Formula, Symmetry, Theory, Remark, Result
CdPO3F, R-3, r2SCAN+rVV10, -, modulus of rigidity 23 GPa; tensile modulus 56 GPa
MnV₄N₅, R3m, r2SCAN meta-GGA, -, formation energy -1.16 eV/atom
Sr₁₈Dy₇Ga₅O₃₆, P-3, HSE06 hybrid DFT, 4f levels left out, computed band gap 5.03 eV
CsKBe₂O₃, Fmm2, r2SCAN meta-GGA, -, magnetization M 0.00 μ_B/atom